Calculated properties

Within r2SCAN, Zr8GeSi7 (P-1) is found to have a ρ of 5.82 g/cc, an E_hull (compound itself excluded from the hull) of 3 meV atom⁻¹, a cohesion energy of 6.09 eV per atom and a density of states at the Fermi level of 0.22 per eV per atom.
The (110) surface of Gd3YTa12O36 (Cm) was studied in r2SCAN, where its γ_surf equals 1.29 J/m2.
Within r2SCAN, Ir8As23N (#6) is found to have an average volume per atom of 18.9 Å³ per atom.
the (101) CaZr2N3 surface (#62) was studied in r2SCAN, where its γ_surf equals 1.22 J/m2.
Zn8Se7S (F-43m) was studied in r2SCAN (remark: no self-trapped carrier was found), where its STH binding energy equals 0.00 eV.
the (221) double perovskite Ba2CoMoO6 surface was studied in r2SCAN, where its γ_surf equals 0.94 J/m2.
Ca3Ga4O9 (#2) (carriers: electrons) was studied in HSE06 with spin-orbit coupling where it matters, over all directions, where its conduction-band effective mass equals 0.40 m_0.
Within r2SCAN, the (110) ordered inverse spinel Zn2SnO4 surface (#91) is found to have a γ_surf of 1.21 J/m2.
PrCoGe (P4/nmm) was studied in r2SCAN (remark: 4f moments left out), where its maximum local magnetic moment equals 1.51 Bohr magnetons, its saturation magnetic polarisation J_s equals 0.00 T, its magnitude of the spin polarization at the Fermi level equals 0.00 % and its energetic preference for ferromagnetism over the lowest-lying alternative ordering equals -37 meV per magnetic atom.
AuSc7B24O48 (#5) was studied in r2SCAN, where its incompressibility equals 69 GPa.
Sr2OTe (#129) was studied in HSE06, where its theoretical minimum direct band gap equals 1.98 eV and its theoretical band gap including spin-orbit coupling equals 1.90 eV.
Within r2SCAN, NbSiAs (#129) is found to have a total magnetic moment per atom of 0.00 μ_B/atom.